## Zr$_{3}$SiSe [Cmcm]
MACE-MPA-0 (machine-learned potential) results
B$_{0}$: 112 GPa

## ordered Ba$_{0.5}$Sr$_{0.5}$IrGe$_{3}$ [Amm2]
PET-OMAD-S (machine-learned potential) results
B$_{0}$: 88 GPa

## Cs$_{2}$RbSbF$_{6}$ [R3]
PET-MAD-S 1.6 (machine-learned potential) results
B$_{0}$: 26 GPa

## NaSnH [P2$_{1}$/m]
PET-MAD-S 1.6 (machine-learned potential) results
B$_{0}$: 21 GPa

## Ca$_{2}$Al$_{2}$In [Immm]
DFT (PBEsol) results
B$_{0}$: 45 GPa

## Nb2TaV3 [R-3m]
DFT (PBEsol) results
B$_{0}$: 197 GPa

## Cu$_{2}$ZnSnS$_{2}$Se$_{2}$ [C2]
DFT (PBEsol) results
B$_{0}$: 73 GPa

## Na3TaSeS3 [Cm]
HSE06 hybrid DFT results
B$_{0}$: 23 GPa

## Ga$_{2}$Al$_{2}$N$_{3}$P [P3m1]
HSE06 hybrid DFT results
B$_{0}$: 157 GPa

## Ba$_{2}$MgAs$_{2}$ [Cmc2$_{1}$]
DFT (PBEsol) results
B$_{0}$: 38 GPa

## TiSi$_{2}$C$_{3}$ [P3m1]
DFT (PBEsol) results
B$_{0}$: 200 GPa

## TaW$_{3}$Mo$_{4}$ [Pmmm]
PET-OMat-S (machine-learned potential) results
B$_{0}$: 263 GPa

## Rb2CdF2I2 [I4/mmm]
SevenNet-0 (machine-learned potential) results
B$_{0}$: 14 GPa

## Pd$_{2}$PtTe$_{3}$Se$_{3}$ [R3]
MACE-MPA-0 (machine-learned potential) results
B$_{0}$: 52 GPa

## Ga$_{6}$NP$_{5}$ [Pmm2]
DFT (PBEsol) results
B$_{0}$: 93 GPa

## Nb3Al2 [P4/mbm]
HISS results
B$_{0}$: 181 GPa